According to hybrid DFT (HSE06), monoclinic Sn2TeSeO10 [C2, no. 5] (remark: doubtful: two programs disagree under PBEsol) has a mean distance from Te to its 4 nearest neighbours of 1.802 Å. At the DFT (r2SCAN) level, Co-site Pd (site 2 of 2) in orthorhombic RhCo2Ni3Al6 [Amm2, no. 38] (1 in 4) shows a density of states within about 0.4 eV of the Fermi level of 0.378 states/eV per atom, a spin polarisation near the Fermi level of 0.24 % and a largest spin moment on one atom of 1.128 μB.